hydrogen transfer from adsorbed N(CH3)2 to the N-terminated ε-TaN(10-11) surface to form adsorbed CH3NCH2 by rev-vdW-DF2 (remark: not checked against measurements) -> reaction energy with each species adsorbed separately -1.17 eV
reaction Ru(EtCp)* + O* → Ru(cyclo[C(CH2CH2)CHCHCHCH])* + OH* on Ru(10-11) by RPBE//rev-vdW-DF2 (remark: this method puts whole depositions too far uphill) -> reaction energy with each species adsorbed separately 0.71 eV
the reaction MoCp(CO)2(NO)* + H* → Mo(CO)2(NO)* + CpH* on Mo(110) by optB88-vdW//rev-vdW-DF2 (remark: this method puts whole depositions too far uphill) -> reaction energy with each species adsorbed separately 0.96 eV
HCOOH* + I* -> HCOO* + HI* on Cu (111) by rev-vdW-DF2 (remark: not checked against measurements) -> reaction energy with each species adsorbed separately 1.23 eV
Si(100)-(2×1), with one H on each dimer atom, etch step (*Si)2(*SiH)SiH + HCl(g) → (*Si)2SiHCl + *SiH2 (HCl breaking the Si-Si dimer bond; doped with As; As in place of a subsurface Si, two bonds from the site), 1.18 nm² cell by RPBE//r2SCAN+rVV10 (remark: not checked against measurements; a state is metallic, and so sensitive to the k-mesh; for very heavy doping, and the dopant's effect is uncertain by about 0.1 eV) -> energy change on forming the product from the separated reactants -0.31 eV
SiOH* → OH* + Si* on W(110) by r2SCAN+rVV10//rev-vdW-DF2 (remark: not checked against measurements) -> reaction energy with each species adsorbed separately -0.21 eV
reaction Al(CH3CH(CH2)CH3)(EtCp)* → Al(CH3CH(CH2)CH3)* + (EtCp)* on Al/Ir-terminated IrAl(110) by rev-vdW-DF2 (remark: this method puts whole depositions too far uphill) -> reaction energy with each species adsorbed separately -0.01 eV
I–Si bond scission of SiI* to I* + Si* over the Si termination of tetragonal MoSi2(112) by optB88-vdW//rev-vdW-DF2 (remark: not checked against measurements; the surface itself rearranges) -> reaction energy with each species adsorbed separately -0.57 eV